First-principles data

| formula | space group | case | method | remark | result |
|---|---|---|---|---|---|
| 4H-silicon carbide | - | Zn-on-C substitution, polytype 4H, C h-site, defect charge +1, spin 2S = 3, no carrier-phonon scattering, N_def = 1×10²⁰ cm⁻³ | PBEsol (partly with r2SCAN force constants) + T-matrix and Boltzmann transport | the same calculation in r2SCAN missed its lab check on dopants that give free carriers; the defect's scattering is probably a little low; leaves out scattering by the defect's spin or reorientation; from a small supercell, whose images affect the defect strongly | κ_lat perpendicular to c at 300 K 162 W/m·K; lattice thermal conductivity along the c axis at 300 K 146 W/m·K |
| B4 zinc oxide | - | vanadium-on-Zn substitution, q = +3, defect density 1×10²⁰ cm⁻³, without phonon-carrier scattering | HSE06 (partly with r2SCAN force constants) + T-matrix and Boltzmann transport | the same calculation in r2SCAN missed its lab check on dopants that give free carriers; the defect's scattering is probably a little low | κ_lat perpendicular to c at 300 K 27.7 W/m·K; lattice thermal conductivity along the c axis at 300 K 27.6 W/m·K |
| β-gallium(III) oxide | - | As-on-Ga substitution, octahedral Ga site, +2 charge state, free-carrier scattering neglected, directionally averaged | PBEsol (partly with r2SCAN force constants) + T-matrix and Boltzmann transport | the same calculation in r2SCAN missed its lab check on dopants that give free carriers; the defect's scattering is probably a little low | lattice thermal conductivity (LTC) with 1 × 10^17 defects/cm^3 at T = 300 K 17.0 W/m·K; lattice thermal conductivity κL (300 K, 1e18 defects/cm³) 17.0 W/m·K; phononic thermal conductivity at 300 K with 1 × 10¹⁹ defects per cubic centimetre 16.8 W/m·K; lattice thermal conductivity at 300 K for a defect concentration of 1 × 10²⁰ cm⁻³ 15.7 W/m·K; 300 K lattice thermal conductivity at a defect density of 1E21 cm-3 11.0 W/m·K |
| c-boron arsenide | - | In-on-B substitution, defect conc. 1E20/cm³, charge 0 | HSE06 (partly with r2SCAN force constants) + T-matrix and Boltzmann transport | the same calculation in r2SCAN missed its lab check; from a small supercell, whose images affect the defect strongly | LTC at 300 K with a 20 nm boundary MFP 18.2 W/m·K; LTC at 300 K with a 100 nm boundary MFP 45.3 W/m·K; LTC at 300 K with a 1000 nm boundary MFP 81.4 W/m·K |
| bixbyite In2O3 | Ia-3 | C on O's site, charge +4, C relaxed off the site, like an interstitial beside a vacancy, no free-carrier scattering, 1e20 defects/cm³ | HSE06 (partly with r2SCAN force constants) + T-matrix and Boltzmann transport | the same calculation in r2SCAN missed its lab check on dopants that give free carriers; the change in the bonds probably reaches beyond the atoms calculated; rough, as an atom is too loosely held to be harmonic | lattice thermal conductivity κL at 300 K in the mass-only approximation for defect scattering 12.8 W/m·K |
| α-aluminum oxide | - | S-on-O substitution, defect charge q = 0, orientation-averaged | PBEsol (partly with r2SCAN force constants) + T-matrix and Boltzmann transport | the same calculation in r2SCAN missed its lab check | lattice thermal conductivity (LTC) with 1 × 10^17 defects/cm^3 at T = 300 K 36.5 W/m·K; lattice thermal conductivity κL (300 K, 1e18 defects/cm³) 36.4 W/m·K; phononic thermal conductivity at 300 K with 1 × 10¹⁹ defects per cubic centimetre 35.7 W/m·K; lattice thermal conductivity at 300 K for a defect concentration of 1 × 10²⁰ cm⁻³ 31.2 W/m·K; 300 K lattice thermal conductivity at a defect density of 1E21 cm-3 19.5 W/m·K |
| ZnInGaO4 (indium gallium zinc oxide) | R3m | Ca-on-Ga substitution, orientationally averaged, ordered configuration, 1×10²⁰ cm⁻³ defects in the -1 charge state, without scattering by free carriers | PBEsol (partly with r2SCAN force constants) + T-matrix and Boltzmann transport | the same calculation in r2SCAN missed its lab check on dopants that give free carriers; the defect's scattering is probably a little low; the real, disordered material conducts heat much less well | LTC at 300 K with a 20 nm boundary MFP 5.02 W/m·K; LTC at 300 K with a 100 nm boundary MFP 8.69 W/m·K; LTC at 300 K with a 1000 nm boundary MFP 14.6 W/m·K |
| zinc-blende indium phosphide | F-43m | Ag-on-In substitution, q = -2, no scattering by free electrons or holes | PBEsol (partly with r2SCAN force constants) + T-matrix and Boltzmann transport | the same calculation in r2SCAN missed its lab check on dopants that give free carriers; the defect's scattering is probably a little low; the change in the bonds probably reaches beyond the atoms calculated | lattice thermal conductivity (LTC) with 1 × 10^17 defects/cm^3 at T = 300 K 51.0 W/m·K; lattice thermal conductivity κL (300 K, 1e18 defects/cm³) 50.3 W/m·K; phononic thermal conductivity at 300 K with 1 × 10¹⁹ defects per cubic centimetre 44.5 W/m·K; lattice thermal conductivity at 300 K for a defect concentration of 1 × 10²⁰ cm⁻³ 27.6 W/m·K; 300 K lattice thermal conductivity at a defect density of 1E21 cm-3 13.7 W/m·K |
| cubic diamond (carbon) | - | substitutional Na, charge state +1, 2 unpaired electrons, free-carrier scattering neglected | r2SCAN + T-matrix and Boltzmann transport | this method missed its lab check on dopants that give free carriers; leaves out scattering by the defect's spin or reorientation; rough, as it's largely extrapolated to long waves; rough, as its spin state depends on the k-points | 300 K lattice thermal conductivity at a defect density of 1E21 cm-3 158 W/m·K |
| zinc-blende gallium arsenide | F-43m | Gd-on-Ga substitution, defect conc. 1E20/cm³, charge 0 | PBEsol (partly with r2SCAN force constants) + T-matrix and Boltzmann transport | the same calculation in r2SCAN missed its lab check; from a small supercell, whose images affect the defect strongly | lattice thermal conductivity κL at 300 K in the mass-only approximation for defect scattering 25.3 W/m·K; κL (300 K, defect IFC perturbation only) 17.5 W/m·K |
| zinc-blende AlP | F-43m | interstitial H, charge +1, no free-carrier scattering, 1e20 defects/cm³ | HSE06 (partly with r2SCAN force constants) + T-matrix and Boltzmann transport | the same calculation in r2SCAN missed its lab check on dopants that give free carriers; the defect's scattering is probably a little low; rough, as an atom is too loosely held to be harmonic | phonon thermal conductivity at 300 K including only the defect's force-constant perturbation and not its mass 44.6 W/m·K |
| zinc-blende aluminum antimonide | - | Sn-on-Al substitution, q = +1, defect density 1×10²⁰ cm⁻³, without phonon-carrier scattering | PBEsol (partly with r2SCAN force constants) + T-matrix and Boltzmann transport | the same calculation in r2SCAN missed its lab check on dopants that give free carriers; the defect's scattering is probably a little low | LTC at 300 K with a 20 nm boundary MFP 4.11 W/m·K; LTC at 300 K with a 100 nm boundary MFP 8.47 W/m·K; LTC at 300 K with a 1000 nm boundary MFP 15.4 W/m·K |
| monoclinic hafnia | - | C-on-O substitution, threefold-coordinated O site, -2 charge state, free-carrier scattering neglected, directionally averaged | r2SCAN + T-matrix and Boltzmann transport | this method missed its lab check on dopants that give free carriers; the defect's scattering is probably a little low; the host's anharmonic force constants fit less well than usual | lattice thermal conductivity (LTC) with 1 × 10^17 defects/cm^3 at T = 300 K 13.0 W/m·K; lattice thermal conductivity κL (300 K, 1e18 defects/cm³) 13.0 W/m·K; phononic thermal conductivity at 300 K with 1 × 10¹⁹ defects per cubic centimetre 12.8 W/m·K; lattice thermal conductivity at 300 K for a defect concentration of 1 × 10²⁰ cm⁻³ 11.1 W/m·K; 300 K lattice thermal conductivity at a defect density of 1E21 cm-3 6.61 W/m·K |
| BN (boron nitride) | F-43m | interstitial O atom, net charge: +1, unpaired electrons: 1, free-carrier scattering omitted | HSE06 (partly with r2SCAN force constants) + T-matrix and Boltzmann transport | the same calculation in r2SCAN missed its lab check on dopants that give free carriers; the defect's scattering is probably a little low; leaves out scattering by the defect's spin or reorientation; from a small supercell, whose images affect the defect strongly | lattice thermal conductivity (LTC) with 1 × 10^17 defects/cm^3 at T = 300 K 903 W/m·K; lattice thermal conductivity κL (300 K, 1e18 defects/cm³) 889 W/m·K; phononic thermal conductivity at 300 K with 1 × 10¹⁹ defects per cubic centimetre 786 W/m·K; lattice thermal conductivity at 300 K for a defect concentration of 1 × 10²⁰ cm⁻³ 483 W/m·K; 300 K lattice thermal conductivity at a defect density of 1E21 cm-3 211 W/m·K |
| diamond cubic silicon | Fd-3m | substitutional Re, q = -1, defect density 1×10²⁰ cm⁻³, without phonon-carrier scattering | r2SCAN + T-matrix and Boltzmann transport | this method missed its lab check on dopants that give free carriers | LTC at 300 K with a 20 nm boundary MFP 13.1 W/m·K; LTC at 300 K with a 100 nm boundary MFP 24.2 W/m·K; LTC at 300 K with a 1000 nm boundary MFP 34.4 W/m·K |
| wurtzite gallium nitride | - | Sr-on-Ga substitution, charge state -1, free-carrier scattering neglected, directionally averaged | r2SCAN + T-matrix and Boltzmann transport | this method missed its lab check on dopants that give free carriers; the defect's scattering is probably a little low | lattice thermal conductivity (LTC) with 1 × 10^17 defects/cm^3 at T = 300 K 239 W/m·K; lattice thermal conductivity κL (300 K, 1e18 defects/cm³) 231 W/m·K; phononic thermal conductivity at 300 K with 1 × 10¹⁹ defects per cubic centimetre 191 W/m·K; lattice thermal conductivity at 300 K for a defect concentration of 1 × 10²⁰ cm⁻³ 98.9 W/m·K; 300 K lattice thermal conductivity at a defect density of 1E21 cm-3 31.4 W/m·K |
| zinc-blende AlAs | F-43m | interstitial O, neutral | PBEsol (partly with r2SCAN force constants) + T-matrix and Boltzmann transport | the same calculation in r2SCAN missed its lab check; from a small supercell, whose images affect the defect strongly; rough, as an atom is too loosely held to be harmonic | lattice thermal conductivity (LTC) with 1 × 10^17 defects/cm^3 at T = 300 K 70.5 W/m·K; lattice thermal conductivity κL (300 K, 1e18 defects/cm³) 69.7 W/m·K; phononic thermal conductivity at 300 K with 1 × 10¹⁹ defects per cubic centimetre 63.3 W/m·K; lattice thermal conductivity at 300 K for a defect concentration of 1 × 10²⁰ cm⁻³ 39.5 W/m·K; 300 K lattice thermal conductivity at a defect density of 1E21 cm-3 15.9 W/m·K |
| β-Si3N4 | P63/m | H on N's site, 2c (on the threefold axis) N site, charge +2, no free-carrier scattering, 1e20 defects/cm³, averaged over directions | r2SCAN + T-matrix and Boltzmann transport | this method missed its lab check on dopants that give free carriers; this method makes the pure crystal's conductivity far too high; rough, as a distortion around the defect is nearly unstable | lattice thermal conductivity κL at 300 K in the mass-only approximation for defect scattering 192 W/m·K |
| rutile germania | P42/mnm | mean over all directions | r2SCAN + Boltzmann transport (3- and 4-phonon and isotope scattering) | not checked against measurements | LTC at 300 K with a 20 nm boundary MFP 15.3 W/m·K; LTC at 300 K with a 100 nm boundary MFP 28.4 W/m·K; LTC at 300 K with a 1000 nm boundary MFP 43.8 W/m·K |
| rutile tin dioxide | P42/mnm | interstitial H atom, direction-averaged, q = +1, n_def = 1e20 cm⁻³, carrier-phonon scattering not included | HSE06 (partly with r2SCAN force constants) + T-matrix and Boltzmann transport | the same calculation in r2SCAN missed its lab check on dopants that give free carriers; the defect's scattering is probably a little low | LTC at 300 K with a 20 nm boundary MFP 11.4 W/m·K; LTC at 300 K with a 100 nm boundary MFP 21.5 W/m·K; LTC at 300 K with a 1000 nm boundary MFP 33.8 W/m·K |